Computed values

| Compound | System | Theory | Remark | Result |
|---|---|---|---|---|
| zinc blende AlN co-doped with 12.5% Ca and 12.5% Sn on the cation sites | stress-free, one quasi-random Al36Ca6Sn6N48 cell | HSE06 on r2SCAN+rVV10 geometries | not checked against measurements | highest filled level relative to the wurtzite phase's (aligned at the anions) -0.33 eV; lowest empty level relative to the wurtzite phase's (aligned at the anions) 0.04 eV |
| single Ni adatom on the Mo(211) surface | - | PBEsol | the same calculation in r2SCAN+rVV10 missed its lab check on barriers | hopping diffusion barrier in the easiest direction 0.443 eV; hopping diffusion barrier in the second easiest direction 1.443 eV; barrier for exchange with a surface atom 1.548 eV |